First-principles data

Formula & Space group & Case & Functional & Remark & Result \\
\hline
HfCp2Cl2 adsorbed on bare β-Mo2N(001) & - & coverage 0.69 × 10¹⁴ cm⁻², molecular state & r2SCAN+rVV10 & the surface is metastable, as it has a lower form; at best metastable, as a reacted form is lower in r2SCAN+rVV10 & surface preparation energy (distortion to the adsorption geometry) 0.40 eV; E_def(adsorbate) 2.97 eV; interaction energy of adsorbate and substrate frozen in their adsorbed geometries -5.48 eV; dispersion component of the adsorption energy from the nonlocal correlation functional -1.13 eV \\
monoclinic ZrO2 & P21/c & interstitial H next to interstitial O, charge -1, C1 symmetry & DFT (r2SCAN) & - & H···O distance from the defect H atom to the nearest acceptor it points toward 1.949 Å; bond length r(O–H) in the defect centre 0.964 Å; net integrated spin magnetization 0 μB \\
gaseous SiI2 & - & name: diiodosilylene & PBE0-D3(BJ)//ωB97X-D3(BJ) & not checked against measurements & vertical electron affinity EA_v 1.59 eV; adiabatic electron affinity EA_ad 1.86 eV; VDE (anion) 1.94 eV \\
Sc interstitial in a-Si3N4 & - & averaged over the lowest-energy site in each cell & PBEsol on r2SCAN geometries & not checked against measurements; a learned potential made the glass; the guest binds to a flaw of the glass in some cells; charge or spin leaves the guest in some cells & E(+1/0) - E_VBM 2.23 eV \\
a-HfO2 (6.7 OH/nm²) & - & Cl atom (in Cl4MoO; bonded to Mo; one of 3 alike) of reacted MoOCl4 (split into Cl3MoO (on O) and Cl (on Hf)), areal coverage of 0.84 per square nanometer & r2SCAN ΔSCF on r2SCAN+rVV10 geometries & its lab check passed, but had no case like this; one small patch, and a learned potential made the glass; other products may be lower; less sure, as electrons probably drifted into a level that the hole pulls down & Cl 2p3/2 XPS binding energy referred to the vacuum level of the surface before adsorption and calibrated to a single measured peak 202.98 eV \\
cobalt & Fm-3m & one fluorine atom captured by a single vacancy, FM state, F 9-fold coordinated to Co & RPBE & - & smallest ħω of the three localized F modes in a rigid host lattice 20 meV; F LVM energy (middle of 3 modes, fixed host) 20 meV; highest F vibrational frequency ħω in the rigid-lattice approximation 25 meV \\
gas-phase dissociation NiH(acac) → Ni(acac) + H & - & acac: acetylacetonato & B2GP-PLYP-D3(BJ)//ωB97X-D3(BJ) & not checked against measurements & bond dissociation energy at 0 K 1.79 eV \\
Y-substituted wurtzite Al0.75Sc0.25N (16.7% cation-site substitution) & - & zero pressure, one Al28Sc12Y8N48 SQS & r2SCAN+rVV10 & not checked against measurements & unit-cell edge length a 3.352 Å; lattice parameter c 5.059 Å \\
gas-phase dissociative electron attachment e⁻ + SbHMe2 → SbHMe⁻ + CH3 & - & - & CCSD(T)//ωB97X-D3(BJ) & not checked against measurements & thermochemical threshold at 0 K 1.33 eV \\
amorphous Si3N4, surface groups: 4.3 NH2/nm² + 4.3 NH/nm² & - & reaction N-H* + HfCl4 → N-HfCl3* + HCl at a full inhibitor layer of 1,2-ethanedithiol (bound by ethanedithiol + NH2* → C2H5S2* + NH3; 3.4 per nm²), less one molecule per cell,, cell footprint 1.16 nm² & HSE06-D3(BJ)//r2SCAN+rVV10 & not checked against measurements; a lower path may exist; an unconfirmed saddle; its edge-sharing tetrahedra may be unusually reactive; one patch of a glass that a learned potential made; the reference layer relaxed to a lower form; the slab has a lower form & transition-state energy referenced to the reactants at infinite separation 0.18 eV; activation barrier relative to the adsorbed state 1.73 eV; ΔE‡ shift of the TS level by the inhibitor (inhibited − uninhibited, best site on each) 1.68 eV \\
H-containing amorphous SiBCN (8 at.% H, simulated as Si28B24N54C8H10) & - & one CH4 molecule, lowest-energy interstitial site of one cell, centre 2.84 Å from the nearest pristine host atom, shortest nonbonded contact H···H 2.43 Å & r2SCAN on r2SCAN+rVV10 geometries & not checked against measurements; the glass is a bond-switching model; for the intact gas, which may also react with the glass & incorporation energy relative to the isolated gas species (negative if bound) -0.14 eV \\
Ru(0001) with a quarter monolayer of atomic oxygen adsorbed at hcp hollows in a (2×2) arrangement & - & O atom (in C5CrO5; bonded to C; one of 3 alike) of reacted Cr(CO)6 (split into C5CrO5 (on Ru) and CO (on Ru)), areal coverage of 0.99 per square nanometer & r2SCAN on r2SCAN+rVV10 geometries & other products may be lower & Q_Bader of O (ground state) -1.12 e; q_Bader(O) with the core hole (hole charge included) -0.71 e; Bader electrons gained by the adsorbate upon core-hole creation (overestimates the charge transfer) 0.88; CLS_max − CLS_min for O 1s over like atoms (initial state) 0.20 eV \\
dried amorphous SiO2, with strained, exposed Si and 1.4 free OH per nm² & - & N atom (in C4H13N2Si; bonded to 2 C and Si; one of 2 alike) of reacted SiH(NMe2)3 (split into C4H13N2Si (on O) and C2H6N (on Si)), coverage 0.69 per nm² & HSE06 ΔSCF on r2SCAN+rVV10 geometries & its lab check passed, but had no case like this; one small patch, and a learned potential made the glass; the surface is metastable, as it has a lower form; other products may be lower & N 1s XPS binding energy referred to the vacuum level of the surface before adsorption and calibrated to a single measured peak 404.18 eV \\
gas-phase reaction SiH3OCH(CH2N(CH3)2)(CH3) → CH3N(CH2)CH3 + SiH3OCHCH3 & - & - & a collision-limit estimate on r2SCAN-D4//PBE0-D3(BJ) with Lindemann falloff & not checked against measurements & log10 of the upper-bound rate coefficient in s⁻¹ (300 °C, 100 Pa N2 buffer gas) -5.3 \\
tetragonal (P42/nmc) ZrO2 with La on 6.25% of the cation sites, Si on 3.12% of the cation sites and compensating vacancies on 1.56% of the O sites & - & stress-free, one quasi-random Zr29La2SiO63 cell & hybrid DFT (HSE06) & not checked against measurements & shortest pseudocubic lattice parameter 5.113 Å; intermediate pseudocubic lattice parameter 5.113 Å; longest edge of the pseudocubic cell 5.197 Å \\
amorphous Al2O3 with 7.2 OH per nm² & - & reaction [C2H3O2]* + Mo(PhEt)2 → [C2H3O2]Mo(PhEt)* + PhEt (Mo(PhEt)2 = bis(ethylbenzene)molybdenum) at a full inhibitor layer of acetic acid (bound by AcOH + OH* → C2H3O2* + H2O; 5.4 per nm²), 1.11 nm² cell, gas at 10 Pa & transition-state theory on optB88-vdW//r2SCAN+rVV10 & not checked against measurements; an unconfirmed saddle; one patch of a glass that a learned potential made; the reference layer relaxed to a lower form; the slab has a lower form; with estimated vibrations & log10(net TOF / s⁻¹) at 150 °C, without competing reactions -7.9; log10(net TOF / s⁻¹) at 250 °C, without competing reactions -6.2; log10(net TOF / s⁻¹) at 350 °C, without competing reactions -5.3 \\
rutile tin dioxide & P42/mnm & molybdenum dopant on a tin site (MoSn), direction-averaged, q = +2, n_def = 1e20 cm⁻³, carrier-phonon scattering not included & PBEsol (partly with r2SCAN force constants) + T-matrix and Boltzmann transport & the same calculation in r2SCAN missed its lab check on dopants that give free carriers; the defect's scattering is probably a little low; the change in the bonds probably reaches beyond the atoms calculated & lattice thermal conductivity (LTC) at T = 200 K 39.7 W/(m K); lattice thermal conductivity (LTC) at T = 400 K 20.9 W/(m K); lattice thermal conductivity (LTC) at T = 600 K 14.2 W/(m K) \\
amorphous In-Ga mixed oxide with a molar In-to-Ga ratio of 3:1 & - & O atom (bonded to 4 In; 3.34 Å from the defect) at an O vacancy (charge +2; the missing O was bonded to 2 In and 1 Ga; nearest metals In at 2.5 Å, In at 2.6 Å, Ga at 2.9 Å, Ga at 3.1 Å and In at 3.5 Å) & HSE06 on r2SCAN geometries & such values missed their lab check; a learned potential made the glass & electric quadrupole coupling constant C_Q of the O-17 nucleus -2.18 MHz \\
clean (111) surface of bixbyite Y2O3 & - & reaction YCl3(NH3)* + 3 H* (on O) → Y vacancy holding 3 H + YCl3(NH3)(g) at a top Y atom (originally bonded to 5 O), simulation cell with a 1.94 nm² cross-section parallel to the surface & RPBE//r2SCAN+rVV10 & not checked against measurements; a state may be metastable & energy change on desorption of the etch product 3.11 eV \\
loss of one Cl atom from adsorbed AlCl3 to the Al/Ni-terminated NiAl(110) surface, leaving AlCl2* and Cl* & - & - & RPBE//rev-vdW-DF2 & this method puts whole depositions too far uphill & reaction energy with each species adsorbed separately 0.35 eV \\
N_O defect in a-In-Ga-Zn-O with a cation ratio of In:Ga:Zn = 1:1:2 & - & - & hybrid DFT (HSE06) & a learned potential made the glass; not checked against measurements, and a related check on crystals missed; a single hole may be bound too weakly & standard deviation of the (+1/0) charge transition level over sites 0.48 eV; standard deviation of the (0/-1) charge transition level over sites 0.32 eV; standard deviation of ε(+1/0) − E_VBM across sites 0.48 eV; standard deviation of ε(0/-1) − E_VBM across sites 0.30 eV \\
Si(100)-(2×1):H with one H per dimer atom & - & reaction Si-H* + MoO2Cl2 → Si-(MoO2Cl2·H)*, cell footprint 1.18 nm² & HSE06-D3(BJ)//r2SCAN+rVV10 with a ωB97M-V cluster correction & r2SCAN+rVV10 missed its lab check on barriers & transition-state energy referenced to the reactants at infinite separation 0.31 eV \\
(0001)-oriented wurtzite GaN between short-circuited carbon-terminated TiC(111) electrodes & - & single-domain model, film thickness of 8 cation planes, TiC (rock salt) epitaxially strained to the film & RPBE on r2SCAN+rVV10 geometries & the same calculation in r2SCAN+rVV10 missed its lab check; an interface reacted; a band edge is near the Fermi level in r2SCAN+rVV10, so carriers may spill into the film; includes any change in the interface's bonding & electron barrier change ΔΦn upon polarization switching (away from the electrode minus toward it) -1.52 eV \\
layered hexagonal (held flat) GaN with Sc on 8.33% of the cation sites & - & clamped to the wurtzite phase's (0001) plane at +2% biaxial strain, one quasi-random Ga44Sc4N48 cell & HSE06 on r2SCAN+rVV10 geometries & this method missed its lab check & calculated band-gap energy (counting any defect levels) 2.97 eV \\